[PBEsol on HSE06 geometries] monoclinic ZrO2 in P21/c, Si on Zr's site next to Si on Zr's site, charge +1, spin 1/2, about C1 symmetry, nucleus: Zr with 7 O at 2.04 to 2.37 Å, 2.16 Å from the atom with the most spin (remark: the isotropic part lacks core polarization): anisotropic component (A∥ − A_iso)/2 of the ⁹¹Zr hyperfine tensor = -0.31 MHz
[r2SCAN ΔSCF on r2SCAN+rVV10 geometries] clean (010) face of orthorhombic NiSi (Pnma, shortest axis b), Si atom (bonded to 3 H and N, and to 2 Ni of the surface) of intact adsorbed SiH3(NEt2), surface coverage 0.89 nm⁻² (remark: its lab check passed, but had no case like this; the thin slab distorts; the surface is metastable, as it has a lower form): binding energy of the Si 2p3/2 photoemission line (zero at the Fermi level, calibrated using one measured line) = 101.01 eV, Si 2p3/2 binding energy shift relative to the substrate peak = 1.44 eV, initial-state component of the Si 2p3/2 binding energy shift with respect to the substrate line = 0.77 eV, final-state component of the Si 2p3/2 CLS (referenced to the substrate line) = 0.67 eV